Simulation summary

AlRu3Cr2 (#164) by PBEsol → V/N 12.8 Å³ per atom
Sc3AsO6 (P-1) by r2SCAN+rVV10 → magnetic moment 0.00 Bohr magnetons per atom
NbMg2N3 (#9) by r2SCAN, at 300 K with vibrations → equilibrium volume at 300 K (r2SCAN + phonons) 10.66 Å³ per atom
GeSeS (#24) by r2SCAN+rVV10 → modulus of rigidity (G) 16 GPa, modulus of elasticity 39 GPa